Simulation summary

compound, space group, case, theory, remark, result, observed
rock-salt NbC, Fm-3m, "(001) surface, 11.2 Å film", PET-OMAD-S (machine-learned potential), -, surface formation energy 1.45 J/m^2, NbC (Fm-3m): mean surface energy 2.35 J/m²
Sc2CO, R-3m, "V_O⁰, calculated in a cell of 28 atoms", r²SCAN, -, average DOS within approximately ±0.4 eV of the Fermi level 0.143 states/eV per atom, -
HgCdSTe, R3m, "(11-20) surface, 6.7 Å film", PET-OMat-S (machine-learned potential), -, surface formation energy 0.17 J/m^2, -
Si3GeSn2, Imm2, -, r²SCAN, doubtful: it includes the strain energy of another functional's geometry, formation energy 0.14 eV per atom, -
CrB-type NiB, -, "Cu_Ni, 25% Cu substitution", WC, -, average DOS within approximately ±0.4 eV of the Fermi level 0.388 states/eV per atom, -
CoFe4, C2/m, "(100) surface plane, 3.5 Å thin film", GGA-PBEsol, doubtful, avg. NN distance rNN 2.276 Å; extent of the slab's atomic coordinates along the surface normal 2.509 Å; minimum distance between any two atoms 2.253 Å, -
orthorhombic NiGe, Pnma, "(010) surface, 5.1 Å film", RPBE, -, theoretical VBM–CBM gap 0.00 eV, -
Hf2Si2SeS, P4mm, -, PET-OMAD-S (machine-learned potential), -, mean atomic volume 16.9 Å³ per atom, -